crystal, symmetry, case, method, remark, result
net deposition reaction MoCl5 (g) + 5⁄2 CH3CH2OH (g) -> Mo (s) + 5⁄2 CH3CHO (g) + 5 HCl (g), -, -, r2SCAN+rVV10//rev-vdW-DF2, "this method missed its lab check, putting depositions too far uphill", ZPE-uncorrected reaction energy (electronic energies only) 3.34 eV; reaction free energy at 200 °C with each gas at 1 bar 0.06 eV; reaction free energy at 300 °C with each gas at 1 bar -0.48 eV; reaction free energy at 400 °C with each gas at 1 bar -1.03 eV
bare Rh(111), -, "C atom (in C2H5Zn; bonded to 2 H, C and Zn) of the adsorbed product of the step ZnEt2 → ZnEt* + Et*, coverage 1.01 per nm²", r2SCAN+rVV10, the product may have lower forms, d_C-H 1.09 angstrom; length of the C–C bond 1.53 angstrom; d_C-Zn 1.96 angstrom; Δz above the uppermost heavy atom of the adsorbate-free surface 3.9 angstrom
"the aqueous conversion of [TeCl4(H2O)2] (octahedral, singlet) to [TeCl4(H2O)] (square pyramidal, singlet)", -, balanced by liquid water, LC-ωPBE-D3(BJ)/SMD//B3LYP-D4 with no outer waters, not checked against measurements, ΔG°(25 °C) -11.0 kJ mol⁻¹
low-density non-crystalline InGaZnO4 (mass density 5.53 g/cm³), -, "O atom (neighbours In at 2.11 Å (which has 6 O), In at 2.16 Å (6 O), In at 2.17 Å (6 O), In at 2.21 Å (6 O)), sample 6, generated by quenching, no defect introduced", r2SCAN meta-GGA, not checked against measurements; a learned potential made the glass, O 1s XPS binding energy shift (initial-state approximation) referenced to the mean of all O sites in the defect-free film 0.05 eV
gas-phase reaction AlCl2(NEt2) → AlCl(NEt2) + Cl, -, -, a collision-limit estimate on ωB97M(2)//PBE0-D3(BJ), not checked against measurements, log10 of an upper bound on the high-pressure rate constant in s⁻¹ at 200 °C -37.3; log10 of an upper bound on the high-pressure rate constant in s⁻¹ at 300 °C -27.8; log10 of an upper bound on the high-pressure rate constant in s⁻¹ at 400 °C -21.1
amorphous Al2O3 with 7.2 OH/nm², -, "tetrakis(dimethylamido)hafnium adsorbed on a full inhibitor layer of acetic acid (bound by AcOH + OH* → C2H3O2* + H2O; 5.4 per nm²), less one molecule per cell,, 1.11 nm² surface unit cell", transition-state theory on HSE06-D3(BJ)//r2SCAN+rVV10, not checked against measurements; one patch of a glass that a learned potential made; the reference layer relaxed to a lower form; the slab has a lower form; with estimated vibrations, log10(k_des/s⁻¹) for molecular desorption at 150 °C 12.0
pseudomorphic Al on a WSe2 monolayer, -, -, r2SCAN+rVV10, this method missed its lab check on wetting, "layer 1 addition energy per atom, relative to the equilibrium bulk metal (negative: wets) 1.38 eV; ΔE per atom for adding monolayer 2 from unstrained bulk metal 0.39 eV; ΔE per atom for adding monolayer 3 from unstrained bulk metal 0.26 eV; energy per unit area to cover the bare substrate with one monolayer taken from the bulk metal 2.34 J/m^2; binding energy per atom of the first monolayer relative to free atoms (positive = bound) 2.36 eV"
β-Si3N4, P63/m, "Os on Si's site, net spin 0 μB at charge -2 and 1 μB at charge -3", r2SCAN meta-GGA, one charge is never the lowest (negative U); the spin is unsure, "generalized coordinate change ΔQ, charge states -2/-3 2.56 amu^½ Å; maximum ionic displacement between the -2 and -3 charge states 0.38 angstrom"
baddeleyite-type HfO2, -, "(Mg_Hf–H_i) defect complex, charge 0, spin 1/2, about C1 symmetry, nucleus: H with 1 O at 0.99 Å, 1 Mg at 2.09 Å and 1 Hf at 2.48 Å, part of the defect, 2.93 Å from the atom with the most spin", HSE06 hybrid DFT, this charge is never the stable one, ¹H A-tensor principal component of least magnitude -1.75 MHz; middle principal ¹H HFC value by magnitude -3.99 MHz; ¹H HFC A_zz (principal value of largest magnitude) 4.41 MHz
electron-impact fragmentation of AgCl(CO) gas into the anion AgCl⁻ and the cation CO⁺, -, -, r2SCAN-D4//ωB97X-D3(BJ), not checked against measurements, thermochemical threshold at 0 K 13.57 eV
"TiCl4 adsorbed on bare CoSi2(111), ending in a Si-Co-Si trilayer", -, "coverage 0.91 per nm², intact", rev-vdW-DF2, "not checked against measurements; at best metastable, as a reacted form is lower in r2SCAN+rVV10", E_ads (negative for stable adsorption) -0.93 eV
the reaction SiH2Cl* → SiH2* + Cl* on Si-terminated tetragonal MoSi2(112), -, -, RPBE//rev-vdW-DF2, the saddle is mainly another motion than the bond's breaking, E_a from the adsorbed reactant 0.85 eV
sp²-bonded a-BN with one extra Al atom, -, "charge state q = +1, lowest-energy site per supercell, averaged over supercells", r2SCAN meta-GGA, this method missed its lab check; the glass is a bond-switching model, first-neighbour distance of the Al atom 1.83 angstrom
α-cristobalite SiO2(101) with single silanols (one OH per surface Si) at 4.9 per nm², -, "reaction O-H* + Si2H6 → O-SiH3* + SiH4 (first ligand exchange), surface cell area 1.63 nm²", RPBE//r2SCAN+rVV10, not checked against measurements, "binding energy before reaction (negative if bound) 0.25 eV; reaction energy with both reactants and products at infinite separation -0.65 eV; ΔE_rxn from the separated reactants to the adsorbed products, prior to desorption -0.56 eV; desorption energy E_des (gaseous product) -0.09 eV"
the gas-phase dissociation IMe → C4H5N2 (SMILES C[N+]1=[C-][N]C=C1) + CH3, -, "parent molecule: 1,3-dimethylimidazol-2-ylidene", PBE0-D3(BJ)//ωB97X-D3(BJ), not checked against measurements, dissociation energy at 0 K 3.13 eV
Al, #225, "freestanding 0.69-nm-thick (111)-oriented thin film, thickness: 3 atomic layers, adsorbate: F (ordered, top side only), coverage: 7.3 atoms/nm²", PBEsol on rescaled r2SCAN geometries, this method missed its lab check on elements' work functions; partly reconstructed from the ideal cut, "electron work function W, mean of the top and bottom sides 4.27 eV"
amorphous InGaO_x (In/Ga = 3/1), -, "O atom (of a hydroxyl; neighbours In at 2.23 Å (which has 6 O), In at 2.25 Å (6 O), In at 2.36 Å (6 O); H at 0.989 Å; 0.99 Å from the defect) at interstitial H (charge +1; as a hydroxyl; nearest metals In at 2.6 Å, In at 2.7 Å, In at 2.8 Å, In at 2.9 Å and In at 3.0 Å)", LAK with a full core hole on r2SCAN geometries, such values missed their lab check; a learned potential made the glass; includes a lasting rearrangement of the glass, O K-edge NEXAFS onset shift referenced to the same atom without the defect 2.07 eV; O K-edge absorption centroid shift relative to the same atom without the defect 1.20 eV
the gas-phase dissociative ionization e⁻ + GaMe2(O2CH) → GaMe(O2CH)⁺ + CH3 + 2 e⁻, -, -, B2GP-PLYP-D3(BJ)//ωB97X-D3(BJ), not checked against measurements, thermochemical threshold at 0 K 9.95 eV
bare RuAl(110), -, "surface Ru atom (bonded to H, 6 Al and 4 Ru, and to 2 C of the adsorbate; 0.2 Å above the adsorbate-free surface's top heavy atom) beside intact adsorbed acetylacetone (enol), coverage 1.00 per nm²", RPBE ΔSCF on r2SCAN+rVV10 geometries, "its lab check passed, but had no case like this; its calibration, in a metal, may not carry over", Ru 3d5/2 core-level binding energy relative to E_F (calibrated against one experimental peak) 278.94 eV
an isolated pair of neutral N and Rh atoms, -, lowest electronic state found, scalar-relativistic r2SCAN, -, ΔE from the lowest to the next-lowest electronic configuration found at R = 0.5 Å 0.29 eV; ΔE from the lowest to the next-lowest electronic configuration found at R = 0.6 Å 0.12 eV; ΔE from the lowest to the next-lowest electronic configuration found at R = 0.7 Å 0.51 eV; ΔE from the lowest to the next-lowest electronic configuration found at R = 0.8 Å 0.71 eV; ΔE from the lowest to the next-lowest electronic configuration found at R = 0.9 Å 0.82 eV; ΔE from the lowest to the next-lowest electronic configuration found at R = 1 Å 0.83 eV
krypton–tungsten neutral-atom pair in isolation, -, "classical trajectories on the repulsive branch of the lowest potential curve found, at the stated c.m. energy", scalar-relativistic CCSD(T), not checked against measurements, momentum-transfer cross section at 100 eV 5.11 Å²; momentum-transfer cross section at 300 eV 3.23 Å²; momentum-transfer cross section at 1000 eV 1.80 Å²
GaAs, #216, "Zr_Ga at the (111) extrinsic stacking fault, charge q = +1, vs. the same site in the bulk on the polar fault's lower-energy side", PBEsol on rescaled r2SCAN geometries (VASP), not checked against measurements; uncertain by about 0.005 eV from the potential step across the fault, "relative defect energy ΔE at a cubic (k) site 1.2 Å from the fault mid-plane towards the anion-polar face -0.104 eV; site energy ΔE in a hexagonal (h) stacking environment, 2.0 Å from the centre of the planar defect towards the cation-terminated face -0.096 eV"
potassium–rubidium neutral-atom pair in isolation, -, lowest-energy spin-unrestricted solution found, scalar-relativistic r2SCAN, -, excess of α over β electrons at an interatomic distance of 0.25 Å 0.00; excess of α over β electrons at an interatomic distance of 0.3 Å 0.00; excess of α over β electrons at an interatomic distance of 0.35 Å 0.00; excess of α over β electrons at an interatomic distance of 0.4 Å 2; excess of α over β electrons at an interatomic distance of 0.45 Å 0.00; excess of α over β electrons at an interatomic distance of 0.5 Å 0.00
aqueous reaction H2O + H15FOSi10 (SMILES O[Si]1(F)[SiH]2[SiH2][SiH]3[SiH2][SiH]([SiH2]2)[SiH2][SiH]1[SiH2]3) → H17FO2Si10 (SMILES O[Si](O)(F)[SiH]1[SiH2][SiH]2[SiH2][SiH2][SiH2][SiH]([SiH2]2)[SiH2]1), -, "1 mol dm⁻³ in pure water, undissociated forms, no explicit solvent", r2SCAN-D4/SMD//B3LYP-D4, checked against only a few measurements, Gibbs free energy change for the reaction at 25 °C -75.4 kJ mol⁻¹
wet-etch step in which liquid water breaks the Si-C bond of Si(CH2SiH3)(OH)2-CH2SiH3 (cluster model for SiC or SiCO), -, "direct pathway with no adduct intermediate, in pure water, 3 extra water molecules treated explicitly", LC-ωPBE-D3(BJ)/SMD//B3LYP-D4, this method missed its lab check, Gibbs free energy of activation ΔG‡ at 25 °C for the greatest climb from the reactants or any previously reached minimum 199.6 kJ mol⁻¹; common logarithm of the transition-state theory (TST) rate per bond per second in pure water at 25 °C -22.2
amorphous InZnO_x (In/Zn = 2/1), -, "In atom (neighbours O at 2.12, 2.14, 2.16 and 2.20 Å; nearest metal Zn at 2.88 Å; 2.07 Å from the defect) with the most spin in its sphere at an O vacancy (charge +1; the missing O was bonded to 1 In and 2 Zn; nearest metals Zn at 1.8 Å, In at 2.1 Å, Zn at 2.5 Å, In at 3.5 Å and In at 3.5 Å)", HSE06 on r2SCAN geometries, a learned potential made the glass; this form is never the stable one in HSE06, site-projected s spin magnetisation (PAW sphere) 0.093 electrons; atomic p spin population (PAW sphere) 0.087 electrons; d-orbital spin population in the atom's PAW sphere 0.011 electrons
amorphous In-Ga-Zn-O (In:Ga:Zn = 1:1:2), -, "O atom (bonded to 1 Ga and 3 Zn; 3.49 Å from the defect) at interstitial H (charge -1; as a hydroxyl; nearest metals Zn at 2.5 Å, In at 2.6 Å, Zn at 2.6 Å, Zn at 2.9 Å and Zn at 3.0 Å)", r2SCAN meta-GGA, "not checked against measurements; a learned potential made the glass; it may ionize in a larger cell; metals trap two of the electrons, and in HSE06 such forms are almost never as stable as charge +1; includes a lasting rearrangement of the glass; without the cell's charged background, about 0.2 eV higher per unit of positive charge; with the core hole its sign may differ", O 1s XPS binding energy shift (initial-state approximation) referenced to the mean of all O sites in the defect-free film 0.29 eV; initial-state chemical shift of the O 1s XPS binding energy from the same atom's defect-free value -0.06 eV
vitreous Hf2Si2O5N2, -, "reaction Hf-N + H2O → Hf-OH + H-N of one molecule with one Hf-N bond, at one 2.17 Å bond picked as typical, with the attacked Hf bonded to 3 N and 5 O, and the leaving N to 1 Si and 3 Hf at angles of 90°, 109° and 125° to the bond", PBE0-D3(BJ) on r2SCAN+rVV10 geometries, not checked against measurements; a learned potential made the glass; other bonds change too; the search is unsure in glasses with a metal, encounter complex energy relative to the infinitely separated molecule and glass -0.26 eV
*CCHCCHO + *O → *CCHCCO + *OH on Ru(10-11), -, -, RPBE//rev-vdW-DF2, not checked against measurements, reaction energy with each species adsorbed separately 0.43 eV
gaseous TiH4, -, name: titanium tetrahydride, CCSD(T)//ωB97X-D3(BJ), not checked against measurements, ionisation energy (vertical) 11.23 eV; AIE (cation rearranges) 7.67 eV; VEA 1.32 eV; adiabatic electron affinity EA_ad 1.69 eV; vertical photodetachment energy of the anion 1.87 eV
"three-step thermal ALD of RhAl from successive exposures of Al/Rh-terminated RhAl(110) to [Rh(acac)(CO)2], Al(CH3)3 and H2", -, "doses: 10 Pa for 2 s then 100 Pa for 10 s then 100 Pa for 10 s, with 5 s purges, acac: acetylacetonate", a mean-field microkinetic model on optB88-vdW//rev-vdW-DF2 (worse than guessing on published processes), "this model missed its lab check; the model has no sink for the precursor's carbon, so any that stays limits growth; saturation is unsure, as dense layers rebuild the surface; no growth of RhAl, with solid C favoured; that may be false, as this functional puts deposition too far uphill; not yet steady", net growth per cycle of aluminum at a deposition temperature of 100 °C 0.00 atoms/nm²; net growth per cycle of rhodium at a deposition temperature of 100 °C 0.0090 atoms/nm²
IrCl(CO) adsorbed on Ir(111), -, -, rev-vdW-DF2, -, shortest bond from adsorbate Ir to surface Ir 2.50 angstrom; shortest adsorbate-to-substrate C–Ir bond distance 2.02 angstrom; shortest adsorbate-to-substrate Cl–Ir bond distance 2.59 angstrom; intra-adsorbate Ir–C bond length 2.00 angstrom; intra-adsorbate C–O bond length 1.18 angstrom; intra-adsorbate Ir–Cl bond length 2.30 angstrom